First-principles data

| Compound | Space group | Theory | Formation energy per atom [eV/atom] |
|---|---|---|---|
| HgIrCl6 | C2 | r2SCAN+rVV10 | -0.74 |